Q: What does r²SCAN+rVV10 give for AsBN2 in R3m (remark: doubtful)?
A: The average electron effective mass is 0.66 m_e.

Q: What does GFN1-xTB (tight binding) give for rock-salt PbTe in No. 225 (under uniaxial strain of -1.5% in the [111] direction)?
A: The lowest q = 0 optical phonon frequency ν_opt (minus sign if imaginary) is -25.21 cm-1.

Q: What does DFT-r2SCAN give for a sheet of GeBi2Se2Te2?
A: The computed lowest direct band-gap energy E_dir is 0.491 eV.

Task: estimate the DFT-PBEsol result for MgZn3Se2Te2 in No. 156 (+1.6% (0001) biaxial strain).
Answer: directional harmonic mean hole mass ⟨1/mh*⟩⁻¹ 0.308 m_e, energy relative to the unstrained structure 3.823 meV/atom and mean in-plane stress (negative in compression) 1.512 GPa